Calculated properties

compound & space group & system & method & result \\
\hline
TaMoS3Te & No. 10 & atomically thin sheet, thickness of 2 layers & r2SCAN+rVV10 & work function 5.90 eV \\
Fe2Si & P4/mmm & (110) surface, 7.8 Å film & GGA-PBEsol & density of states within about 0.2 eV of the Fermi level 1.006 states/eV per atom; spin polarisation near the Fermi level -16.37 %; largest spin moment on one atom 2.712 μB \\
Ga3Al3B2P8 & No. 160 & - & r²SCAN & lattice constant a 3.711 Å; lattice constant c 73.41 Å \\
Mg2NbRh4In & P4/mmm & - & SOGGA & density of states within about 0.4 eV of the Fermi level 0.344 states/eV per atom \\